Computed values

r2SCAN run on Na12Sr2Ca(CN2)9 (space group P-3m1, No. 164) finished: ΔHf = -0.72 eV per atom